Formula	System	Theory	Remark	Result
amorphous In-Ga oxide (In:Ga = 3:1)	O atom (bonded to 4 In; to 3 In without the defect; 2.50 Å from the defect) at an O vacancy holding one H (charge -1; as H on metal; the missing O was bonded to 4 In; nearest metals In at 2.0 Å, In at 2.3 Å, In at 2.3 Å, In at 2.3 Å and In at 3.6 Å)	DFT-r2SCAN	such values missed their lab check; a learned potential made the glass; it may ionize in a larger cell; metals trap two of the electrons, and in HSE06 such forms are almost never as stable as charge +1	electric quadrupole coupling constant C_Q of the O-17 nucleus -1.94 MHz; EFG asymmetry parameter η 0.76
amorphous In-Ga-Zn oxide (In:Ga:Zn = 3:2:1)	O atom (bonded to 1 In and 2 Zn at 1.89 to 2.06 Å), defect-free, quenched sample 3	DFT-r2SCAN	such values missed their lab check; a learned potential made the glass	electric quadrupole coupling constant C_Q of the O-17 nucleus 6.31 MHz; EFG asymmetry parameter η 0.36
amorphous InGaO_x (In/Ga = 2/1)	O atom (bonded to 3 In and 1 Ga; 2.59 Å from the defect) (the lower in coupling of 2 such) at an O vacancy holding two H (charge 0; as two H on metals; the missing O was bonded to 1 In and 2 Ga; nearest metals Ga at 1.9 Å, Ga at 2.0 Å, In at 2.5 Å, In at 3.1 Å and In at 3.3 Å)	DFT-r2SCAN	such values missed their lab check; a learned potential made the glass	electric quadrupole coupling constant C_Q of the O-17 nucleus -3.11 MHz; EFG asymmetry parameter η 0.62
amorphous GaZnO_x (Ga/Zn = 1/1)	O atom (bonded to 2 Ga and 1 Zn; 3.46 Å from the defect) at interstitial H (charge -1; as H on metal; nearest metals Zn at 1.7 Å, Zn at 1.7 Å, Ga at 3.1 Å, Ga at 3.2 Å and Ga at 3.4 Å)	HSE06 on r2SCAN geometries	such values missed their lab check; a learned potential made the glass; usually not the lowest form at this charge; the sign means little, as η is near 1	electric quadrupole coupling constant C_Q of the O-17 nucleus -4.60 MHz
amorphous InZnO_x (In/Zn = 1/5)	O atom (bonded to 2 In and 2 Zn; 3.91 Å from the defect) at an O vacancy (charge +2; the missing O was bonded to 4 Zn; nearest metals Zn at 2.0 Å, Zn at 2.1 Å, Zn at 2.3 Å, Zn at 2.5 Å and Zn at 3.3 Å)	DFT-r2SCAN	such values missed their lab check; a learned potential made the glass; includes a lasting rearrangement of the glass	electric quadrupole coupling constant C_Q of the O-17 nucleus 2.61 MHz; EFG asymmetry parameter η 0.52
amorphous InZnO_x (In/Zn = 1/2)	O atom (bonded to 1 In and 3 Zn; 2.83 Å from the defect) at interstitial H (charge -1; as a hydroxyl; nearest metals Zn at 2.2 Å, Zn at 2.2 Å, Zn at 2.6 Å, In at 2.7 Å and In at 2.9 Å)	HSE06 on r2SCAN geometries	such values missed their lab check; a learned potential made the glass; it may ionize in a larger cell; metals trap two of the electrons, and in HSE06 such forms are almost never as stable as charge +1	electric quadrupole coupling constant C_Q of the O-17 nucleus -0.98 MHz
amorphous In-Zn oxide (In:Zn = 2:1)	O atom (bonded to 2 In and 2 Zn; 2.80 Å from the defect) at an O vacancy (charge 0; the missing O was bonded to 3 In and 1 Zn; nearest metals In at 1.6 Å, In at 2.1 Å, In at 2.4 Å, Zn at 2.7 Å and In at 3.7 Å)	DFT-r2SCAN	such values missed their lab check; a learned potential made the glass; it may ionize in a larger cell	electric quadrupole coupling constant C_Q of the O-17 nucleus 2.45 MHz; EFG asymmetry parameter η 0.46
amorphous In-Ga-Zn oxide (In:Ga:Zn = 4:1:1)	O atom (bonded to 2 In, 1 Ga and 1 Zn; 2.79 Å from the defect) at an O vacancy with one H 3.7 Å away (charge -1; as H on metal; the missing O was bonded to 4 In; the metals nearest to the vacant site are Ga at 1.7 Å, In at 1.7 Å, In at 1.8 Å, In at 3.2 Å and Zn at 3.6 Å)	LAK on r2SCAN geometries	such values missed their lab check; a learned potential made the glass; it may ionize in a larger cell; metals trap two of the electrons, and in HSE06 such forms are almost never as stable as charge +1	electric quadrupole coupling constant C_Q of the O-17 nucleus -1.40 MHz
amorphous In-Ga oxide (In:Ga = 1:5)	O atom (bonded to 3 Ga at 1.86 to 1.89 Å), defect-free, quenched sample 5	DFT-r2SCAN	such values missed their lab check; a learned potential made the glass	electric quadrupole coupling constant C_Q of the O-17 nucleus 5.47 MHz; EFG asymmetry parameter η 0.58
amorphous Ga-Zn oxide (Ga:Zn = 2:1)	O atom (bonded to 2 Ga and 1 Zn at 1.84 to 1.97 Å), defect-free, quenched sample 8	DFT-r2SCAN	such values missed their lab check; a learned potential made the glass	electric quadrupole coupling constant C_Q of the O-17 nucleus 5.17 MHz; EFG asymmetry parameter η 0.29
a-InGaZnO (In:Ga:Zn = 5:1:6)	O atom (bonded to 1 Ga and 3 Zn; 2.76 Å from the defect) at an O vacancy holding two H (charge 0; as one H on metal and a hydroxyl; the missing O was bonded to 2 In and 1 Ga; nearest metals Ga at 1.9 Å, In at 2.3 Å, In at 2.5 Å, Zn at 3.2 Å and Zn at 3.8 Å)	DFT-r2SCAN	such values missed their lab check; a learned potential made the glass; it may ionize in a larger cell	electric quadrupole coupling constant C_Q of the O-17 nucleus 2.35 MHz; EFG asymmetry parameter η 0.30
amorphous Ga-Zn oxide (Ga:Zn = 5:1)	O atom (bonded to 3 Ga; 3.09 Å from the defect) at an O vacancy (charge 0; the missing O was bonded to 3 Ga; nearest metals Ga at 1.5 Å, Ga at 1.7 Å, Ga at 2.9 Å, Ga at 3.0 Å and Zn at 3.5 Å)	DFT-r2SCAN	such values missed their lab check; a learned potential made the glass	electric quadrupole coupling constant C_Q of the O-17 nucleus 4.85 MHz; EFG asymmetry parameter η 0.49
a-InGaZnO (In:Ga:Zn = 1:4:1)	O atom (bonded to 2 Ga and 2 Zn; 3.37 Å from the defect) at interstitial H (charge +1; as a hydroxyl; nearest metals Ga at 2.4 Å, Ga at 2.4 Å, Ga at 2.7 Å, In at 3.1 Å and Ga at 3.1 Å)	LAK on r2SCAN geometries	such values missed their lab check; a learned potential made the glass	electric quadrupole coupling constant C_Q of the O-17 nucleus 4.68 MHz
amorphous GaZnO_x (Ga/Zn = 1/5)	O atom (bonded to 2 Ga and 1 Zn; 3.30 Å from the defect) at interstitial H (charge +1; as a hydroxyl; nearest metals Zn at 2.4 Å, Ga at 2.5 Å, Zn at 2.6 Å, Ga at 2.6 Å and Zn at 2.8 Å)	HSE06 on r2SCAN geometries	such values missed their lab check; a learned potential made the glass	electric quadrupole coupling constant C_Q of the O-17 nucleus 5.69 MHz
amorphous In-Zn oxide (In:Zn = 5:1)	O atom (bonded to 4 In; 3.87 Å from the defect) at interstitial H (charge -1; as a hydroxyl; nearest metals Zn at 2.5 Å, Zn at 2.6 Å, In at 2.7 Å, In at 2.7 Å and In at 2.8 Å)	DFT-r2SCAN	such values missed their lab check; a learned potential made the glass; it may ionize in a larger cell; metals trap two of the electrons, and in HSE06 such forms are almost never as stable as charge +1	electric quadrupole coupling constant C_Q of the O-17 nucleus 1.74 MHz; EFG asymmetry parameter η 0.37
a-InGaZnO (In:Ga:Zn = 1:1:2)	O atom (bonded to 2 Ga and 1 Zn; 3.74 Å from the defect) at interstitial H (charge -1; as H on metal; nearest metals Ga at 1.6 Å, In at 2.2 Å, Zn at 2.6 Å, Zn at 2.7 Å and Ga at 3.6 Å)	DFT-r2SCAN	such values missed their lab check; a learned potential made the glass; usually not the lowest form at this charge; includes a lasting rearrangement of the glass	electric quadrupole coupling constant C_Q of the O-17 nucleus 4.09 MHz; EFG asymmetry parameter η 0.26